Simulation summary

| crystal | space group | case | theory | refractive index at 1550 nm, if that lies below the direct gap | birefringence at 1550 nm, if that lies below the direct gap |
|---|---|---|---|---|---|
| NaLaSn2(P2S6)2 | P1 | gap: HSE06, wavelength: 1550, thickness: 500 | r2SCAN with independent particles and HSE06's gap, at 1550 nm | 2.56 | 0.086 |
| BaSrZr₂SeS₅ | No. 26 | gap: own, wavelength: 1550, thickness: 500 | r2SCAN with independent particles and r2SCANh's gap, at 1550 nm | 2.84 | 0.104 |